Calculated properties

* gaseous WOBr2, name: dibromooxotungsten: ωB97X-D3(BJ) (remark: a ground state's spin is unsure) vibrational zero-point energy 0.124 eV
* gaseous InH(NH2)2⁻, doublet, anion of: diamidohydridoindium: ωB97X-D3(BJ) vibrational zero-point energy 1.462 eV, lowest normal-mode frequency (harmonic) 111 cm-1, highest vibrational frequency in the harmonic approximation 3581 cm-1